| crystal | space group | case | theory | result |
|---|---|---|---|---|
| BeAs2 | P2_1/c | pressurized to 5 GPa | DFT (r2SCAN) | atomic volume 18.2 Å3/atom |
| Sc2Co3Sn2 | R3m | - | PBEsol+DMFT | calculated band-gap energy 0.00 eV |
| W2VS4Se2 | P3m1 | spins alternating (10-10) planes | HSE06+D3(BJ) | largest atomic spin magnetic moment 0.609 μ_B |
| Hf5CN4 | R-3m | - | DFT (LDA) | atomic volume 11.3 Å3/atom |